Computed values

compound; space group; case; functional; remark; result
monoclinic hafnium(IV) oxide; -; uniaxial strain ∥ [010]: +3%; GGA-PBE; -; "strain energy Es 8.529 meV per atom; tension-positive uniaxial stress 8.132 GPa"
Sr2CuO2I2; No. 139; uniaxial strain ∥ [110]: -0.8%; PBE+D3(BJ); -; "strain energy Es 0.522 meV per atom; tension-positive uniaxial stress -0.882 GPa"
Ba3ZrTi2O9; Amm2; -3% uniaxial strain along [100]; rigid-ion Morse (force field); doubtful; "strain energy Es 9.268 meV per atom; tension-positive uniaxial stress -7.677 GPa"
In6Ga2Te7S; Amm2; +2% uniaxial strain along [100], other dimensions held; PET-OMat-S (machine-learned potential); -; "strain energy Es 2.018 meV per atom; tension-positive uniaxial stress 1.004 GPa"
B3 aluminum monophosphide; -; uniaxial strain ∥ [110]: -1.5%; PET-OMat-S (machine-learned potential); -; "strain energy Es 1.958 meV per atom; tension-positive uniaxial stress -1.972 GPa"
Ti3Nb2C2N3; No. 44; (001) plane strained biaxially by -1.5%; MACE-MPA-0 (machine-learned potential); -; "strain energy Es 8.549 meV per atom; average in-plane stress (tensile positive) -9.071 GPa"
ordered Hf0.5Zr0.5O2; No. 7; (001) plane strained biaxially by -1.5%; PET-OMAD-S+D3(BJ) (machine-learned potential); -; "strain energy Es 7.467 meV per atom; average in-plane stress (tensile positive) -7.473 GPa"
rhombohedral yttrium oxide fluoride; No. 166; (0001)-plane biaxial strain: +2.4%, cell clamped out of plane; PET-MAD-S 1.6 (machine-learned potential); -; "strain energy Es 14.50 meV per atom; average in-plane stress (tensile positive) 6.936 GPa"